Computed values

Pb3Si3N8 (C2)
functional: PBE
remark: doubtful: it includes the strain energy of another functional's geometry
heat of formation: 0.21 eV/atom

rhombohedral AlInSe3 (No. 155)
functional: r2SCAN
remark: doubtful: it includes the strain energy of another functional's geometry
heat of formation: -0.76 eV/atom

CaCdC2O6 (R-3)
functional: PBEsol
heat of formation: -1.89 eV/atom

monoclinic ordered Mo0.5W0.5Se2 (No. 12), two-dimensional (2D) nanosheet, thickness 1 layer
functional: PBE
remark: doubtful: it includes the strain energy of another functional's geometry
heat of formation: -0.62 eV/atom

cubic Li3As (No. 225)
functional: PBE+D3(BJ)
remark: doubtful: it includes the strain energy of another functional's geometry
heat of formation: -0.77 eV/atom
lab value: Li3As (P63/mmc): formation enthalpy = -340 kJ/mol

cubic AlCuCo (No. 216)
functional: optB86b-vdW
remark: doubtful: it includes the strain energy of another functional's geometry
heat of formation: 0.21 eV/atom

monoclinic GaIn2Te2S2 (No. 6)
functional: PET-OMat-S (machine-learned potential)
heat of formation: -0.34 eV/atom

rhombohedral ordered ScIn0.5Ga0.5O3 (No. 146)
functional: PBEsol
heat of formation: -2.66 eV/atom

monoclinic NbTaHfN3 (No. 8)
functional: r2SCAN
remark: doubtful: it includes the strain energy of another functional's geometry
heat of formation: -1.46 eV/atom

orthorhombic ordered Sb2Se1.5S1.5 (No. 31)
functional: r2SCAN
remark: doubtful: it includes the strain energy of another functional's geometry
heat of formation: -0.27 eV/atom

Sn2Si3CGe4 (Imm2)
functional: PET-OMAD-S (machine-learned potential)
heat of formation: 0.26 eV/atom

rhombohedral ordered Al1.5Ga0.5O3 (No. 146)
functional: SevenNet-l3i5 (machine-learned potential)
heat of formation: -2.71 eV/atom

orthorhombic Cr2VCs3F12 (No. 38)
functional: PBEsol
heat of formation: -2.80 eV/atom

monoclinic Al2Ga4P3SbAs2 (No. 8)
functional: LDA
heat of formation: -0.37 eV/atom

orthorhombic ordered W0.5Mo0.5S0.5Te1.5 (No. 31)
functional: PBE+D3(BJ)
heat of formation: -0.32 eV/atom

cubic HfSr2GeO6 (No. 225)
functional: PBEsol
heat of formation: -2.97 eV/atom

monoclinic ordered In0.25Sc0.125Ga0.125Al0.5N (No. 8)
functional: LDA
heat of formation: -1.20 eV/atom

trigonal SnAlSrH (No. 156)
functional: PBEsol
heat of formation: -0.49 eV/atom

trigonal ordered TaSe1.5S0.5 (No. 156)
functional: LDA
remark: doubtful: it includes the strain energy of another functional's geometry
heat of formation: -0.91 eV/atom

monoclinic ordered Mg2.5Zn0.5Ga0.5Al1.5O6 (No. 8)
functional: PBE
heat of formation: -2.47 eV/atom

MgZn2O3 (Cm)
functional: PBEsol
heat of formation: -1.89 eV/atom

triclinic Zn4SnCdMg2O8 (No. 1)
functional: PBE
remark: doubtful: it includes the strain energy of another functional's geometry
heat of formation: -1.57 eV/atom

tetragonal ordered Al0.5Ga0.5As (No. 123)
functional: PBE+D3(BJ)
remark: doubtful: it includes the strain energy of another functional's geometry
heat of formation: -0.12 eV/atom

β-AlGaO3 (No. 12)
functional: PBE
heat of formation: -2.43 eV/atom